DFT results

Q: What does rev-vdW-DF2 give for the band of the bend of OH bonded to two Hf (the 2nd highest in wavenumber of 3 such; 4 modes per cell) at the reacting site before the step O-H* + HfCl4 → O-HfCl3* + HCl on (001) facet of monoclinic HfO2 hydroxylated to 7.6 bridging OH sites per nm² (slab model with a cell area of 1.1 nm²) (remark: such values missed their lab check in r2SCAN+rVV10)?
A: The ω_harm (intensity-weighted mean) is 692 1/cm.

Q: What does transition-state theory on r²SCAN+rVV10 give for tricarbonyl(2,3-dimethylbutadiene)ruthenium adsorbed on a full inhibitor layer of ethanol (bound by EtOH → C2H5O* + ½ H2; 4.7 per nm²) on Cu(111) (clean surface) (surface cell area 1.48 nm², p = 10 Pa) (remark: not checked against measurements; with estimated vibrations)?
A: The log10 of the fractional coverage of physisorbed or chemisorbed intact molecules in equilibrium with the gas at 250 °C, not counting reactions is -10.7.

Task: estimate the rev-vdW-DF2 result for the band of the Si-H stretch of SiH bonded to three Si (2 modes per cell) at the reacting site before the step BH3(g) + H* → BH2* + H2(g) (at a surface Si atom) on Si(001)(2×1)-H (slab model with a cell area of 2.4 nm²).
Answer: mean bond distance of the stretching bonds 1.505 Å

Q: What does LAK ΔSCF on r²SCAN geometries give for an In atom (with a share of the trapped electrons; neighbours O at 2.11, 2.18 and 2.23 Å; nearest metal In at 2.80 Å; 3.6 Å from the defect) at interstitial H (charge -1; as a hydroxyl; nearest metals Ga at 2.3 Å, Ga at 2.8 Å, In at 3.3 Å, In at 3.3 Å and In at 3.6 Å) in amorphous InGaZnO4 (cooled at 270 K/ps) (remark: not checked against measurements; a learned potential made the glass; metals trap two of the electrons, and in HSE06 such forms are almost never as stable as charge +1; without the cell's charged background, about 0.2 eV higher per unit of positive charge)?
A: The In 3d chemical shift in binding energy, referenced to the average of all In sites in the defect-free film is -0.60 eV.

Task: estimate the r²SCAN+rVV10 result for the band of the Si-O stretch of OH bonded to Si (mixed with the bend of OH bonded to Si; motion of the slab's own bonds; 3 modes per cell) at the reacting site before the step O-H* + MoOCl4 → O-MoOCl3* + HCl on α-cristobalite SiO2(101) slab bearing 4.9 single silanols (≡Si-OH) per square nanometer of surface (slab model with a cell area of 1.6 nm²) (remark: such values missed their lab check in r2SCAN+rVV10).
Answer: ω_harm (intensity-weighted mean) 913 1/cm

Q: What does BEEF-vdW on rescaled rev-vdW-DF2 geometries give for out-diffusion of nitrogen at the (111) face of iridium (least tightly bound of 6 adsorbed N per cell (10.3 per nm²), returning to its most stable surface site from its most stable site up to 2.15 Å below, with the others kept on the surface) (remark: not checked against measurements)?
A: The overall energy barrier without zero-point correction is 1.73 eV.

Q: What does rev-vdW-DF2//r²SCAN+rVV10 give for the reaction Ga(CH3)3(g) + H* → Ga(CH3)2* + CH4(g) (exchange with a surface group; the molecule's C atom bonds to the surface group's H atom, and the rest of the molecule stays on the surface) at a surface Ga atom on GaN (0001) face covered with adsorbed hydrogen (θ(H) = 3/4, in-plane cell area 1.05 nm²) (remark: not checked against measurements; other bonds change too; the product isn't quite the equation's)?
A: The reaction energy ΔE, separated reactants → separated products is 0.16 eV, the ΔE_rxn from the separated reactants to the adsorbed products, prior to desorption is 0.04 eV and the energy cost of desorbing the gaseous product from the surface is 0.12 eV.

Task: estimate the LAK on r²SCAN geometries result for a Zn atom (bonded to 4 O; 2.53 Å from the defect) at interstitial H (charge +1; as a hydroxyl; nearest metals Zn at 2.5 Å, Zn at 2.5 Å, In at 2.7 Å, In at 2.9 Å and Zn at 3.1 Å) in amorphous In-Zn-O with In:Zn = 1:2 (remark: such values missed their lab check; a learned potential made the glass; includes a lasting rearrangement of the glass).
Answer: ⁶⁷Zn quadrupolar coupling constant C_Q 25.9 MHz

Task: estimate the optB88-vdW//rev-vdW-DF2 result for the reaction AlH(N(CH3)2)2* → Al(N(CH3)2)2* + H* on Al/Co-terminated CoAl(110) (remark: this method puts whole depositions too far uphill).
Answer: ΔE of reaction with adsorbates at infinite separation 0.07 eV

Task: estimate the GGA-PBEsol result for wurtzite GaN with Mg on 12.5% of the cation sites and Hf on 12.5% of the cation sites (stress-free, one quasi-random Ga36Mg6Hf6N48 cell, single domain) (remark: not checked against measurements).
Answer: piezoelectric coefficient e33 1.48 C/m², piezoelectric coefficient e31 -0.53 C/m², piezoelectric coefficient e15 -0.26 C/m² and piezoelectric stress constant e31,f of a clamped thin film -1.14 C/m²

Q: What does r²SCAN+rVV10 give for the reaction Ru(EtCp)2 → C14H17Ru* + H* (by C-H scission; Ru(EtCp)2 = bis(ethylcyclopentadienyl)ruthenium) at a full inhibitor layer of 2,2,6,6-tetramethyl-3,5-heptanedione (enol) (bound by Hthd → C11H19O2* + ½ H2; 1.9 per nm²), less one molecule per cell, on Ru(0001) (clean surface) (1.57 nm² periodic slab model) (remark: the inhibitors move aside, over an unknown barrier)?
A: The reacting C···H separation at the transition state is 1.46 Å, the reacting H···Ru separation at the transition state is 1.64 Å and the reacting C···Ru separation at the transition state is 2.12 Å.

Task: estimate the ωB97M-V//ωB97X-D3(BJ) result for gaseous TiF2(NH3) (name: amminedifluorotitanium).
Answer: Ti 3d component of the MO emptied upon vertical ionization 68 %, Ti 4s component of the MO emptied upon vertical ionization 27 % and RMS radius of the vertically ionized orbital 1.4 Å

Q: What does ωB97M-V/SMD//B3LYP-D4 with no outer waters and a literature proton hydration energy give for the dissociation of [Zn(H2PO4)(H2O)5]⁺ into [Zn(HPO4)(H2O)5] and H⁺ in aqueous solution (ligand, in any protonation state: phosphate) (remark: this method missed its lab check; the method's mean absolute error on like measurements is 4.1 log units)?
A: The pKa value at 25 °C is 3.3 and the standard-state reaction Gibbs free energy (25 °C) is 18.9 kJ mol⁻¹.

Q: What does r²SCAN+rVV10 give for the etch step (*Ge)2GeCl2 + Cl2(g) → (*Ge)GeCl3 + *GeCl (Cl2 breaking the Ge-Ge back bond; once the site has reacted with 1 Cl2) on 2×1-reconstructed Si0.5Ge0.5(100) surface, one Cl per dimer atom (at a site where one Ge atom starts bonded to Cl at 2.14, Cl at 2.25, Ge at 2.43, Ge at 2.53 Å, 1.22 nm² cell) (remark: includes the strain of a crowded layer; one random arrangement of the alloy)?
A: The Ge-Cl distance at the transition state (a bond that the reaction forms, shorter of two) is 3.40 Å, the Ge-Cl distance at the transition state (a bond that the reaction forms, longer of two) is 4.77 Å, the Cl···Cl separation in the transition state, a bond that is broken is 2.01 Å, the Ge···Ge separation in the transition state, a bond that is broken is 2.66 Å and the lower limit of the imaginary vibrational frequency at the transition state is 25 1/cm.

Q: What does HISS give for amorphous In2O3 containing an H_i defect (averaged across sites) (remark: a learned potential made the glass; not checked against measurements; some of its traps are shallow in r2SCAN, and may ionise in a larger cell)?
A: The E_rel of OH next to two trapped electrons (charge -1, hydride taken as zero) is -0.48 eV.

Q: What does HSE give for Fe_i in FeSi-type RuSi [P213] (remark: an unsure finite-size correction; a lower state may be missing; this method missed its lab check on levels)?
A: The zero-phonon line (ZPL) for electron capture at q = +1 is 0.43 eV, the Franck–Condon shift for electron capture at charge +1 is 0.09 eV, the luminescence band maximum for radiative capture of an electron by the defect with charge +1 is 0.34 eV and the PL band width W(300 K) for electron capture by the +1 state is 0.16 eV.

Q: What does r²SCAN+rVV10 give for a short-circuited W(110)/HfO2(100)/W(110) capacitor with a tetragonal (P42/nmc) film (8 cation planes thick, clamped to the polar phase's lattice, pseudocubic indices, fourfold axis in the plane along the polar phase's long axis, bcc W strained to fit the film, abrupt single-domain model, at the narrower of its two interfaces) (remark: not checked against measurements)?
A: The interfacial separation (outermost film cations to first electrode plane) is 2.66 Å, the rumpling of the electrode's first atomic plane is 0.26 Å, the net Bader charge on the half of the electrode adjacent to the interface is 1.97 e/nm², the average Bader charge of the film's outermost O atoms is -1.27 e and the max. height of film O above the film's terminating cation layer is 1.17 Å.

Task: estimate the LAK on r²SCAN geometries result for a Zn atom (neighbours O at 1.91, 1.94, 1.97 and 2.02 Å; nearest metal Zn at 2.97 Å; 3.43 Å from the defect) at an O vacancy (charge +1; the missing O was bonded to 2 Ga and 1 Zn; nearest metals Ga at 1.6 Å, Zn at 1.8 Å, Ga at 2.1 Å, Zn at 3.4 Å and Zn at 3.4 Å) in amorphous Ga-Zn-O with Ga:Zn = 1:5 (remark: a learned potential made the glass; this form is never the stable one in HSE06).
Answer: s contribution to the local spin moment in the PAW sphere -0.002 electrons, p spin population ρ_p inside the atom's PAW sphere -0.003 electrons and atomic d spin population ρ_d within the PAW radius 0.002 electrons

Q: What does r²SCAN+rVV10 give for a surface Al atom (bonded to 4 O, and to Cl of the adsorbate; 1.0 Å below the adsorbate-free surface's top heavy atom) beside intact adsorbed HfCl4 on bare amorphous Al2O3 (coverage 0.90 per nm²) (remark: one small patch, and a learned potential made the glass; at best metastable, as a reacted form is lower)?
A: The minimum Al–O bond length is 1.76 Å, the Al-O bond length (max) is 1.99 Å and the substrate–adsorbate bond distance d(Al–Cl) is 2.35 Å.

Q: What does RPBE+D4 give for interstitial F at the coincidence interface of Pnma NiSi(010) with two sheets of graphene (one solute atom per 1.13 nm², matched at 4:21 surface cells, rotated by 12.6°, graphene strained by 2.4% and 1%) (remark: the same calculation in r2SCAN missed its lab check; an idealized interface, with no sites tried inside the graphene)?
A: The Rice-Wang change in cleavage work per impurity atom (negative when embrittling), impurity left on the NiSi side of the cleaved interface is -0.38 eV.

Task: estimate the RPBE ΔSCF on r²SCAN+rVV10 geometries result for an F atom (in HF, which has no bond to the surface; bonded to H; donating an H bond to O) of reacted ClF3 (split into Cl (on Ti), 2 × F (on Ti) and HF (with H from the slab, with no bond to the surface)) on O-terminated TiN(111) (1 ML of O on the sites of the next N layer, with H on one third of the O atoms) (1.08 nm⁻² coverage) (remark: its lab check passed, but had no case like this; an idealized termination; other products may be lower).
Answer: F 1s core-level binding energy relative to E_F (calibrated against one experimental peak) 685.58 eV

Q: What does harmonic transition-state theory on RPBE//rev-vdW-DF2 give for the formation of AlH* and Me-amd* from AlH(Me-amd)* on the Al3Sc(111) surface terminated by aluminum and scandium (Me-amd: N,N'-dimethylacetamidinate) (remark: DFT didn't follow the whole path)?
A: The log10 of the forward rate constant in s⁻¹ at 200 °C is 0.6, the log10 of the forward rate constant in s⁻¹ at 300 °C is 2.4, the log10 of the forward rate constant in s⁻¹ at 400 °C is 3.7 and the log10(k_rev/s⁻¹) at 300 °C, per site at unit coverages is 12.7.

Task: estimate the r²SCAN+rVV10 result for a neutral P atom on Si's site in H-covered Si(001)-2×1, strained by −3.0% in its plane (2.22 nm² cell) (remark: this method missed its lab check).
Answer: ΔE_seg (L9 → L1, surface layer), <0 favourable 0.31 eV, energy of the atom in the second layer relative to the ninth layer 0.00 eV, segregation energy to the 3rd atomic layer from the 9th, between the dimer rows (negative = energetically favored) 0.28 eV, energy of the atom in the third layer under a dimer row relative to the ninth layer -0.10 eV, energy of the atom in the fourth layer between the dimer rows relative to the ninth layer 0.17 eV and E_seg, 9th → 4th layer, under a dimer row (negative if favorable) -0.08 eV

Task: estimate the r²SCAN+rVV10 result for an unsupported 8-cation-layer ZrO2 (110) slab cleaved from the monoclinic P21/c phase (HCl coverage of 3 per 39 Å² on each side) (remark: not checked against measurements).
Answer: avg. bond length of surface Cl (bound to 1 cation) 2.51 Å, average Bader charge of surface Cl bonded to 1 cation -0.66 e, mean bond distance from surface Cl to its 2 nearest-neighbor cations 2.60 Å, average q_Bader of surface Cl bound to 2 cations -0.68 e, mean bond distance from surface O to its 3 nearest-neighbor cations 2.09 Å and average q_Bader of surface O bound to 3 cations -1.29 e